First-principles data

* NiAs-type scandium monotelluride (P6₃/mmc): r2SCAN θD from the mean sound velocity 285.8 K
* B2 CoGa (Pm-3m): PBEsol θD from the mean sound velocity 419.8 K
* trigonal Ta₂Nb (P3̄m1): r2SCAN θD from the mean sound velocity 262.8 K
* trigonal MoVC (P3m1): PBEsol θD from the mean sound velocity 657.8 K
* B2 AuMg: r2SCAN θD from the mean sound velocity 226.8 K
* HfSiC2 (P3m1): rSCAN θD from the mean sound velocity 438.5 K
* hcp Mg (P63/mmc): r2SCAN θD from the mean sound velocity 415.6 K; vs observed: Debye temperature = 400 K (hcp)
* rhombohedral YRbS₂ (R3̄m): PBEsol θD from the mean sound velocity 307.6 K
* tetragonal ZnCdS₂ (P4̄m2): PBEsol θD from the mean sound velocity 275.0 K
* rhombohedral CdPb₃S₄ (R3̄m): PBEsol θD from the mean sound velocity 219.1 K
* cubic Cs₄I₃Cl (Im3̄m): PBE θD from the mean sound velocity 126.9 K
* WMoCSi (P3m1): PBEsol θD from the mean sound velocity 577.1 K
* tetragonal NbTaC₂ (P4/mmm): PBEsol θD from the mean sound velocity 640.2 K
* L10 GaTi (P4/mmm): PBEsol θD from the mean sound velocity 459.2 K
* tetragonal NbHfC₂ (P4/nmm), 2 + 2 superlattice: PBEsol θD from the mean sound velocity 645.1 K
* tetragonal silver aluminum telluride (I4̄2d): PBEsol θD from the mean sound velocity 194.2 K